r2SCAN+rVV10 gives the reaction Hf(NMe2)4 → HfC8H24N4(H)* (in which the surface's O-H bond parts, with what it took from the surface in brackets; Hf(NMe2)4 = tetrakis(dimethylamido)hafnium) at a full inhibitor layer of 1-octanethiol (bound by OctSH + OH* → C8H17S* + H2O; 4.2 per nm²), less one molecule per cell, on amorphous HfO2 surface bearing 6.7 OH groups per nm² (1.19 nm² of surface per supercell) (remark: not checked against measurements; one patch of a glass that a learned potential made) a ΔE, separated reactants → adsorbed products of -1.62 eV.
transition-state theory on r2SCAN+rVV10 predicts that hydridodimethylaluminium adsorbed on a full inhibitor layer of butanethiol (bound by BuSH → C4H9S* + ½ H2; 5.6 per nm²) on bare TiN(100) surface (10 Pa gas pressure, 1.78 nm² cell) (remark: not checked against measurements; its electronic state is in doubt; the reference layer relaxed to a lower form; with estimated vibrations) has a log10(equilibrium coverage) of the molecularly adsorbed species at 250 °C, as a fraction of sites and with reactions neglected of -8.8.